{"formula": "Cr at the Σ17 (530)[001] symmetric tilt grain boundary in bcc Mo", "case": "most stable site, one solute atom per 0.87 nm²", "xc": "r2SCAN", "shortest Cr-Mo distance from the solute [Å]": 2.36, "Bader charge of the Cr solute [e]": 0.15, "Hirshfeld magnetic moment of the Cr solute [μB]": 0.00, "Voronoi volume of the Cr solute [Å³]": 14.6}
{"formula": "cubic GaP", "sg": "F-43m", "case": "Ga-site In at the 30° P-core Shockley partial, Burgers vector 1/6⟨112⟩, line along ⟨110⟩, glide plane (111), core structure: glide set, with its core atoms paired along the line, one defect per 15.4 Å of line", "xc": "HSE06 on r2SCAN geometries", "remark": "the same calculation in r2SCAN missed its lab check in Si", "binding energy to the dislocation (positive if they attract, Fermi level 0.36 eV above the valence band) [eV]": 0.25, "binding energy to the dislocation (positive if they attract, Fermi level 1.34 eV above the valence band) [eV]": 0.28}
{"formula": "interstitial hydrogen in amorphous indium hafnium oxide (In:Hf = 5:1)", "case": "155-atom sample no. 5, Fermi level at the conduction band minimum, against ½H2", "xc": "HSE06", "remark": "a learned potential made the glass; not checked against measurements", "formation energy at the most stable site (charge +1) [eV]": -1.00, "formation energy at the most stable site (charge -1, counting only the hydride at -1) [eV]": 0.72, "formation energy at the most stable site (charge -1, as a hydroxyl beside two trapped electrons) [eV]": 0.25}
{"formula": "hydroxylated monoclinic HfO2(001) (bridging OH density 7.6 nm⁻²)", "case": "band of the O-H stretch of hydrogen-bonded OH bonded to two Hf (4 modes per cell), 1.1 nm² cell", "xc": "r2SCAN+rVV10", "mean length of the stretching bonds [Å]": 0.981, "Cartesian force constant between the bond's two atoms (along the bond) [eV/Å²]": 40.6, "hydrogen-bond length from H to O [Å]": 1.96}
{"formula": "hexagonal TaSi2", "sg": "P6_222", "case": "Cr solute, rich limits set by the pure elements or spontaneous vacancies, ignoring other compounds", "xc": "RPBE on r2SCAN geometries", "remark": "not checked against measurements; this route is in doubt", "equilibrium activation energy of diffusion as an interstitial, from its most stable site (Ta-rich) [eV]": 3.74, "equilibrium activation energy of diffusion as an interstitial, from its most stable site (Si-rich) [eV]": 4.91}
{"formula": "W(110), with half a layer of O in threefold hollows (2×1)", "case": "C atom (in C6H14N; bonded to H, N and 2 C; C-N 1.51 Å, C-C 1.53 Å) of the adsorbed product of the step SiH3(NiPr2) → SiH3* + NiPr2*, coverage 0.88 per nm²", "xc": "r2SCAN ΔSCF on r2SCAN+rVV10 geometries", "remark": "its lab check passed, but had no case like this; the product may have lower forms", "core-level C 1s binding energy (from the Fermi level, calibrated to one measured line) [eV]": 284.95}
{"formula": "amorphous InGaZnO_x (In/Ga/Zn molar ratio 1/3/6)", "case": "Zn atom (neighbours O at 1.91, 1.96, 1.98 and 1.99 Å; nearest metal Zn at 2.71 Å; 2.54 Å from the defect) at interstitial H (charge +1; as a hydroxyl; nearest metals Zn at 2.5 Å, Zn at 2.5 Å, Zn at 2.6 Å, Ga at 3.1 Å and In at 3.6 Å)", "xc": "LAK ΔSCF on r2SCAN geometries", "remark": "not checked against measurements; a learned potential made the glass; includes a lasting rearrangement of the glass; without the cell's charged background, about 0.2 eV higher per unit of positive charge", "core-level Zn 2p binding-energy shift (relative to its element's mean in the defect-free film) [eV]": 0.45}
{"formula": "substitutional C on one Al site 2.9 Å below the Al-terminated NiAl(100) surface", "xc": "BEEF-vdW on rescaled rev-vdW-DF2 geometries", "remark": "the same calculation in rev-vdW-DF2 missed its lab check on pure metals; metastable, as a structure with a displaced host atom lies lower; reference state: a host atom moved far off its site; reference state: metastable, as a structure with a displaced host atom lies lower", "segregation energy (from the like site 5.7 Å deep, negative if this site is favored) [eV]": -0.37}
{"formula": "MoCl4–Cl bond-breaking step MoCl5* → MoCl4* + Cl* on Si-terminated Mo3Si(110) with 5.9 CH3 nm⁻² preadsorbed", "case": "1.35 nm² cell", "xc": "rev-vdW-DF2", "remark": "this method missed its lab check on clean surfaces' barriers; the layer rearranges into a higher form than its reference, and a lower one may exist", "activation barrier from the adsorbed reactant [eV]": 0.44, "energy of the transition state relative to the gas-phase reactant [eV]": -1.93, "energy of the transition state less that on the clean surface, both relative to the gas [eV]": 1.59}
{"formula": "Cu", "sg": "Fm-3m", "case": "ordered alloy formed by replacing 1 out of every 16 Cu atoms with Mg, neutral Cu15Mg cell of symmetry Im-3m, in tension along [110], other stresses relaxed", "xc": "r2SCAN", "transverse strain (along [001], at 8.1% tensile strain) [%]": -8.2, "transverse strain (along [001], at 8.8% tensile strain) [%]": -9.0, "transverse strain (along [001], at 10% tensile strain) [%]": -11.0}
{"formula": "Ge(111) surface covered with adsorbed hydrogen", "case": "reaction SiH3CH3(g) + H* → SiH2CH3* + H2(g) (exchange with a surface group; the two bonds swap partners) at a surface Ge atom, 1.25 nm² cell", "xc": "transition-state theory on ωB97M-V//r2SCAN+rVV10 with a CCSD(T) cluster correction", "remark": "not checked against measurements", "log10 of the rate of crossing the barrier in s⁻¹ (from the gas at 1 Torr, per free site, 300 °C)": -18.5, "log10 of the rate of crossing the barrier in s⁻¹ (from the gas at 1 Torr, per free site, 400 °C)": -15.3, "log10 of the rate of crossing the barrier in s⁻¹ (from the gas at 1 Torr, per free site, 500 °C)": -12.9, "log10 of the rate constant of crossing the barrier in s⁻¹ (from the adsorbed state, 300 °C)": -10.5, "log10 of the rate constant of crossing the barrier in s⁻¹ (from the adsorbed state, 400 °C)": -7.2, "log10 of the rate constant of crossing the barrier in s⁻¹ (from the adsorbed state, 500 °C)": -4.7}
{"formula": "an O vacancy near the interface of SiO2 on Si(110)", "case": "0.7 Å into the amorphous SiO2 from interface 1, total charge 0, reaction: Si-Si + H2 → Si-H + H-Si", "xc": "HSE06 + transition-state theory with a kT/h prefactor", "remark": "one path at one site in one model; may include a change elsewhere in the stack; not checked against measurements", "log10 of the zero-point-corrected forward rate per second (at 125 °C)": -5.8, "log10 of the zero-point-corrected forward rate per second (at 400 °C)": 2.1, "log10 of the zero-point-corrected reverse rate per second (at 125 °C)": -17.3, "log10 of the zero-point-corrected reverse rate per second (at 400 °C)": -4.8}
{"formula": "uncovered (0001) face of ruthenium", "case": "Cr atom (bonded to 6 C, and to 3 Ru of the surface) of intact adsorbed Cr(CO)6, coverage 0.99 per nm²", "xc": "r2SCAN on r2SCAN+rVV10 geometries", "remark": "at best metastable, as a reacted form is lower", "Bader charge of Cr (ground state) [e]": 1.19, "Bader charge of Cr (with the core hole, counting its charge) [e]": 0.93, "adsorbate's gain of Bader electrons with the core hole (which overstates the charge transfer)": 0.92}
{"formula": "free-standing (10-10)-cut membrane of corundum-structured Ga2O3 (R-3c) comprising 10 cationic layers", "case": "indexed on a 5.0 × 5.0 × 13.4 Å cell, with 3 HF taken up on each face per 67 Å² cell", "xc": "r2SCAN+rVV10", "remark": "not checked against measurements; sensitive to the arrangement of H", "magnitude of the difference between its faces' vacuum levels [eV]": 0.00}
{"formula": "chlorine interstitial (Cl_i) in a-In-Ga-Zn-O with In:Ga:Zn = 1:1:4", "case": "at a site where it rests at charge -1 as a chloride ion, with Cl bonded to Zn at 2.32 Å, Zn at 2.67 Å, Fermi level at the conduction band minimum, against ½Cl2", "xc": "DD-PBE0", "remark": "a learned potential made the glass; not checked against measurements; one site in one model", "formation energy (charge -1) [eV]": -1.81}
{"formula": "indium gallium oxide (amorphous, 1 In per 1 Ga)", "case": "O atom (bonded to 2 In and 1 Ga; 3.93 Å from the defect) at interstitial H (charge -1; as a hydroxyl; nearest metals In at 2.5 Å, In at 2.5 Å, In at 2.6 Å, In at 2.8 Å and Ga at 3.0 Å)", "xc": "HSE06 on r2SCAN geometries", "remark": "such values missed their lab check; a learned potential made the glass; metals trap two of the electrons, and in HSE06 such forms are almost never as stable as charge +1; includes a lasting rearrangement of the glass", "quadrupole coupling C_Q of ¹⁷O [MHz]": 5.35}
{"formula": "SiMe3Cl adsorbed on AlN(10-10), with one F on each top Al and one H on each top N", "case": "coverage 1.08 per nm², intact", "xc": "rev-vdW-DF2//r2SCAN+rVV10", "remark": "not checked against measurements", "adsorption energy (negative if bound) [eV]": -0.50}
{"formula": "ordered Hf0.5Zr0.5O2", "sg": "Pc", "case": "(F_{O}–H_{i}) defect complex, on the O site with 1 Hf + 2 Zr neighbours at a mean 2.11 Å, net spin 1 μB at charge -1 and 0 μB at charge -2", "xc": "r2SCAN", "remark": "one charge is never the lowest (negative U); one vibration describes it poorly; the host also self-traps holes; such values missed their lab check", "emission width at 0 K (hole capture at charge -2) [eV]": 0.43}
{"formula": "α-cristobalite SiO2(101) surface with 4.9 single silanol groups per nm²", "case": "C atom (in C5O5W; bonded to O and W; C-O 1.15 Å, C-W 1.96 Å) of the adsorbed product of the step W(CO)6 → W(CO)5* + CO, coverage 0.61 per nm²", "xc": "PBEsol ΔSCF on r2SCAN+rVV10 geometries", "remark": "its lab check passed, but had no case like this; the product may have lower forms", "core-level C 1s binding energy (from the vacuum level of the adsorbate-free surface, calibrated to one measured line) [eV]": 291.77}
{"formula": "gallium zinc oxide (amorphous, 5 Ga per 1 Zn)", "case": "O atom (bonded to 3 Ga; 3.52 Å from the defect) at interstitial H (charge +1; as a hydroxyl; nearest metals Ga at 2.3 Å, Ga at 2.4 Å, Ga at 2.7 Å, Ga at 2.9 Å and Ga at 3.0 Å)", "xc": "r2SCAN", "remark": "not checked against measurements; a learned potential made the glass; without the cell's charged background, about 0.2 eV higher per unit of positive charge; with the core hole its sign may differ", "initial-state O 1s binding-energy shift (relative to its element's mean in the defect-free film) [eV]": -0.35, "initial-state O 1s binding-energy shift (relative to the same atom without the defect) [eV]": -0.33}
{"formula": "α-Al2O3", "sg": "R-3c", "case": "Zr on Al's site next to Zr on Al's site, charge +1, spin 1/2, about D3 symmetry, nucleus: Al with 6 O at 1.81 to 2.00 Å, 2.93 Å from the atom with the most spin, mean of 6 alike", "xc": "r2SCAN on HSE06 geometries", "quadrupole coupling eQVzz/h of ²⁷Al [MHz]": 2.44, "net spin on the atom (in its Voronoi cell) [electrons]": 0.001}
{"formula": "Si(110), with one H on each top Si atom", "case": "etch step H(g) → H (on the site's neighbour Si), with the surface's Si-Si parted (the first reaction of H• near the Si-Si chain bond of (*Si)(*SiH)2SiH), 1.25 nm² cell", "xc": "r2SCAN+rVV10", "remark": "its k-points omit Γ, so the gap may be too wide", "highest occupied level of the slab (before the step, relative to vacuum) [eV]": -5.31, "lowest unoccupied level of the slab (before the step, relative to vacuum) [eV]": -3.23}
{"formula": "nitrided SiO2 on the polar faces of 4H-SiC", "case": "C atom (bonded to 1 H at 1.10 Å and 3 Si at 1.90 to 2.15 Å; 2.2 Å from the defect's centre; 0.9 Å into the amorphous SiO2 from the interface at the Si face (0001) of 4H-SiC) at an O vacancy (charge +1; spin moment 1 μB; 2.0 Å into the amorphous SiO2 from the interface at the Si face (0001) of 4H-SiC) in a stack", "xc": "PBEsol ΔSCF on HSE06 geometries", "remark": "atoms' shifts narrowly missed their lab check; one small model of the interface; the mean of any spin-split line; atoms move off their sites; the carrier is trapped on other atoms nearby; includes this model's interface dipole", "core-level C 1s binding-energy shift (relative to the mean line inside the 4H-SiC without the defect) [eV]": 0.73}
{"formula": "trigonal Ta2C", "sg": "P-3m1", "case": "zinc diffusion by exchange with a vacancy, on Ta's site, paired with a vacancy of Ta", "xc": "PBEsol on r2SCAN geometries", "remark": "not checked against measurements", "solute-vacancy binding energy (positive if they attract) [eV]": 0.87}
{"formula": "fluorite CaF2", "case": "V_{Ca} center, net spin 1 μB at charge +1 and 0 μB at charge 0", "xc": "HSE06", "remark": "one vibration describes it poorly; from an extrapolated curve; such barriers missed their lab check, and real ones can be far lower", "classical capture barrier from the configuration-coordinate curves (electron capture at charge +1) [eV]": 2.28, "classical capture barrier from the configuration-coordinate curves (hole capture at charge 0) [eV]": 0.10}
{"formula": "the reaction Ir(CH2CHCHCH2)(Cp)* → Ir(CH2CHCHCH2)* + (Cp)* on Ir(100)", "xc": "optB88-vdW//rev-vdW-DF2", "remark": "this method puts whole depositions too far uphill", "reaction energy (each species adsorbed separately) [eV]": -4.39}
{"formula": "MgZnO2 (Pmc21) with Si on 12.5% of the Zn sites (2.6×10²¹ cm⁻³)", "case": "ordered alloy, periodic array of neutral dopants, at the undoped r2SCAN lattice, site symmetry m, no spin-orbit coupling", "xc": "TASK on r2SCAN geometries", "remark": "not checked against measurements; the host is distorted throughout the cell; the valence band edge is ill-defined", "calculated mean energy of the impurity band in the gap (above the valence band edge) [eV]": 2.48, "calculated bottom of the impurity band in the gap (above the valence band edge) [eV]": 2.04, "calculated top of the impurity band in the gap (above the valence band edge) [eV]": 2.63, "filling of the impurity band in the gap [%]": 100, "share on Si of the impurity band in the gap [%]": 1, "share on Si's neighbors of the impurity band in the gap [%]": 2}
{"formula": "bixbyite In2O3", "sg": "Ia-3", "case": "(N_{O}–V_{In}) defect complex, charge +1, spin 1/2, on the In site with 6 O at a mean 2.19 Å, about C1 symmetry, nucleus: O with 1 N at 1.36 Å and 2 In at 2.30 to 2.33 Å, 1.36 Å from the atom with the most spin, mean of 2 alike", "xc": "HSE06", "remark": "this charge is never the stable one", "isotropic ¹⁷O hyperfine coupling a [MHz]": -13.9, "axial ¹⁷O hyperfine coupling b (A∥ = a + 2b) [MHz]": -21.6, "quadrupole coupling eQVzz/h of ¹⁷O [MHz]": -11.1, "field-gradient asymmetry η": 0.43, "net spin on the atom (in its Voronoi cell) [electrons]": 0.117, "net s spin on the atom (in its PAW sphere) [electrons]": 0.002}
{"formula": "indium gallium oxide (amorphous, 2 In per 1 Ga)", "case": "O atom (neighbours Ga at 2.01 Å (which has 5 O), In at 2.14 Å (5 O), In at 2.15 Å (6 O), In at 2.37 Å (6 O)), defect-free, quenched sample 4", "xc": "r2SCAN ΔSCF", "remark": "not checked against measurements; a learned potential made the glass", "core-level O 1s binding-energy shift (relative to its element's mean in the defect-free film) [eV]": -0.13}
{"formula": "tetragonal PbTiO3", "sg": "P4mm", "case": "Ni_{Ti} center", "xc": "r2SCAN", "Bader charge of the Ni atom (defect charge +1) [e]": 1.47, "Bader charge of the Ni atom (defect charge -2) [e]": 1.30}
{"formula": "a regular Si-Si bond near the interface of SiO2 on relaxed Si0.5Ge0.5(001)", "case": "0.7 Å into the Si0.5Ge0.5 from interface 2", "xc": "TASK", "remark": "one site in one model; shallow levels aren't counted", "stable charge across the gap of Si0.5Ge0.5 [e]": 0.00}
{"formula": "aluminum-doped o-Hf0.75Zr0.25O2 (Pbcn), dopant content 6.25% of cation sites, compensating oxygen-vacancy content 1.56% of oxygen sites", "case": "stress-free, one quasi-random Hf23Zr7Al2O63 cell", "xc": "PBEsol", "remark": "not checked against measurements", "energy relative to the polar Pca21 phase [meV per formula unit]": 58.4}